r2SCAN+rVV10 run on Ta/N co-doped SrZrO3 perovskite (1 Ta replacing Zr and 1 N replacing O per 8 f.u.), lowest arrangement found, stress-free, space group P1 (remark: not checked against measurements) finished: proportion of the valence band edge derived from oxygen states = 0.46, proportion of the valence band edge derived from nitrogen states = 0.40, proportion of the valence band edge derived from tantalum states = 0.10, Zr character of the CBM = 0.53, Ta character of the CBM = 0.35, O character of the CBM = 0.06
r2SCAN+rVV10 run on perovskite CaTiO3 with 1 In substituting for Ti and 1 H interstitial per 8 formula units, lowest arrangement found, stress-free, space group P1 (remark: not checked against measurements) finished: proportion of the valence band edge derived from oxygen states = 0.88, proportion of the valence band edge derived from indium states = 0.07, Ti character of the CBM = 0.94
r2SCAN+rVV10 run on a (110) superlattice of perovskite BaTiO3 and CaTiO3, 1 and 1 cation planes in turn, stress-free, space group Amm2 (remark: not checked against measurements; functionals give different forms of the perovskite cell) finished: proportion of the valence band edge derived from oxygen states = 0.99, Ti character of the CBM = 0.95